In experiments on CdTe (cubic, F-43m), the Debye temperature is 160 K. In experiments on CdTe (zincblende, F-43m), the Poisson's ratio is 0.41, the longitudinal speed of sound is 3.4 km/s (300 K) and the transverse speed of sound is 1.7 km/s (300 K). At the MACE-MPA-0+D3(BJ) (machine-learned potential) level, wurtzite CdTe (space group P63mc) shows a C44 of 8.67 GPa, a Poisson's ratio (Voigt–Reuss–Hill average) of 0.376, an aggregate compressional wave velocity V_P of 3.021 km s⁻¹, a v_t (polycrystal) of 1.345 km s⁻¹ and a θ_D from the mean sound velocity of 137.9 K.